First-principles data

Calculations on Mn migration by the interstitial mechanism in bixbyite In2O3 (Ia-3) (path: the lowest for long-range travel, charge +2) with HSE06 (remark: the supercell may bias an open shell's anisotropy; not checked against measurements) yield a lowest slope of migration energy vs. tensile biaxial strain in the (001) plane among hop orientations of -118 meV/%, a rate of change of the diffusion barrier with equibiaxial tensile strain in the (001) plane, highest value over orientations of -6 meV/%, a minimum strain derivative of the migration barrier over orientations, uniaxial stress along [110] (tensile strain positive) of -94 meV/% and a maximum strain derivative of the migration barrier over orientations, uniaxial stress along [110] (tensile strain positive) of 56 meV/%.